PET-OMAD-S (machine-learned potential) predicts that AgCu2AuSn2 (space group No. 107) has a lowest Γ-point phonon frequency excluding acoustic modes (imaginary reported as negative) of 50.17 cm^-1.
PET-OMat-S (machine-learned potential) gives Hf2PtNiSn2 (space group No. 160) a C44 of 72.58 GPa, a polycrystalline Poisson's ratio ν (Hill average) of 0.273, a vL (polycrystal) of 4.416 km s⁻¹, an aggregate shear-wave velocity VS of 2.466 km s⁻¹ and a θD from elastic constants of 299.2 K.
PBE predicts that CaAl2Si2-type BaCd2As2 has a V/N of 28 A^3/atom.
MACE-MPA-0 (machine-learned potential) gives SrAlSi (space group No. 187) a V/N of 25 A^3/atom.
PBEsol gives NaHgH3 (space group No. 221) a V/N of 12 A^3/atom.
rigid-ion Morse (force field) predicts that the (11-20) face of ScAlO3 (scandium orthoaluminate) (space group No. 161) (5.1 Å thick) has a γ_surf of 2.0 J m-2.
HSE06 predicts that the (0 0 1) face of HfTiO4 (hafnium titanate) (space group No. 12) (12.9 Å thick) has a calculated lowest direct bandgap of 4.958 eV.
LDA predicts that the (10-10) face of MgZnSe2 (space group No. 186) (3.6 Å thick) has a γ_surf of 0.5 J m-2.
PW91 predicts that Ru2PtNi (space group No. 12) has a calculated band-gap energy of 0.0 eV.
r2SCAN predicts that the (1 0 0) face of In3PAs2 (space group No. 119) (8.5 Å thick) has an ionization potential of 5.2 eV.
WC predicts that the (0 0 1) face of NaCl-type lutetium monobismuthide (12.3 Å thick) (remark: doubtful: it includes the strain energy of another functional's geometry) has a γ_surf of 0.6 J m-2.
PBEsol predicts that TiPtSi2 (space group No. 11) has a D(E) averaged from about 0.2 eV below to about 0.2 eV above EF of 0.322 states/eV per atom.
PBE predicts that a neutral interstitial H atom (H_i) in Hf2Si (dihafnium silicide) (space group No. 140) (Si-rich case, periodic cell with 24 atoms) (remark: doubtful: it includes the strain energy of another functional's geometry) has a formation energy E_f of -0.8 eV.
AM05 gives the (11-20) face of SbAs (antimony arsenide) (space group No. 160) (4.0 Å thick) a work function Φ of 4.3 eV.
PBE predicts that the (11-20) face of WC-type molybdenum monocarbide (7.3 Å thick) has a work function Φ of 4.2 eV. Measurements on MoC (phase not stated) find a work function of 3.8 eV.
PBE gives a neutral B interstitial in B2 AlIr (space group Pm-3m) (32-atom cell) (remark: doubtful) a D(E) averaged from about 0.4 eV below to about 0.4 eV above EF of 0.333 states/eV per atom.
r2SCAN predicts that Ta (tantalum metal) (space group No. 229) has a D(E) averaged from about 0.4 eV below to about 0.4 eV above EF of 1.246 states/eV per atom, an isotropic shear modulus μ (Hill approximation) of 66.54 GPa, a Young's modulus (Voigt–Reuss–Hill average) of 179.9 GPa, a C11 of 275.0 GPa, a C12 of 166.0 GPa and a C44 of 76.06 GPa. In the lab, it shows a shear modulus of 69 GPa (0 K), a Young's modulus of 185 GPa (bcc), a C11 of 267 GPa (single crystal, 300 K), a C12 of 154.46 GPa (cubic, single crystal, 298 K) and a C44 of 82.6 GPa (cubic, single crystal, 298 K).
PBE gives a (11-20) film of Rh (about 8 Å thick) a work function Φ of 4.6 eV.
PBEsol gives the (11-20) surface of SbPbAsO6 (space group P312) (7.8 Å film) a calculated band-gap energy of 2.6 eV.
rev-vdW-DF2 gives a sheet of FePTe3 (space group R-3) (1 layer) an ionization potential of 4.9 eV.
PBEsol gives the (100) surface of YTiGe (space group P4/nmm) (4.0 Å film) a D(E) averaged from about 0.2 eV below to about 0.2 eV above EF of 1.791 states/eV per atom.
PBEsol gives the (0001) surface of Sr3GaN3 (space group P63/m) (5.4 Å film) an average nearest-neighbor distance of 2.184 Å, a film thickness measured between the outermost atomic centers of 2.705 Å and a shortest interatomic distance of 1.921 Å.
rev-vdW-DF2 gives Ga replacing Zr (Ga_Zr) in ZrWSe2Te2 (space group No. 156) (1/4 substitution) an average distance from the impurity site to the 6 nearest atoms of 2.767 Å and an atomic volume change ΔΩ/Ω0 of 1.275 %.
PBEsol gives MoPt2 (space group No. 71) a D(E) averaged from about 0.2 eV below to about 0.2 eV above EF of 0.595 states/eV per atom and an avg. Fermi velocity vF of 5.471 10⁵ m/s.
PBEsol+D3(BJ) gives the (110) surface of zinc-blende InSb (space group F-43m) (13.8 Å film) a CBM depth below vacuum of 4.1 eV. In experiments on the (110) surface of InSb (F-43m), the electron affinity is 4.59 eV (single crystal, (110) face, photoelectric threshold minus gap).
r2SCAN predicts that the (0 0 1) face of InAs (indium(III) arsenide) (space group No. 205) (11.3 Å thick) has an average nearest-neighbor distance of 2.600 Å, a film thickness measured between the outermost atomic centers of 9.720 Å and a shortest interatomic distance of 2.566 Å.
PBE gives the (1 1 0) face of Ti2ZnSi (space group No. 47) (4.5 Å thick) a work function Φ of 4.5 eV.
LDA gives a sheet of BN (space group Fmm2) (2 layers) an ionization potential of 6.0 eV.
PBE predicts that the (11-20) face of TiCu (space group No. 187) (6.8 Å thick) has a work function Φ of 3.6 eV.
HSE06@PBE predicts that SnSiO4 (space group No. 20) has a calculated band-gap energy of 4.7 eV.
PBE predicts that Zr4C3N (space group No. 166) has a D(E) averaged from about 0.4 eV below to about 0.4 eV above EF of 0.174 states/eV per atom.
PBE predicts that P replacing Si (P_Si) (site 3 of 11) in SnSi11 (space group No. 8) (1/33 substitution) has an a-axis length of 17.04 Å, a unit-cell parameter b of 3.933 Å, a lattice constant c of 7.870 Å, an average distance from the impurity site to the 4 nearest atoms of 2.447 Å and an atomic volume change ΔΩ/Ω0 of -0.706 %.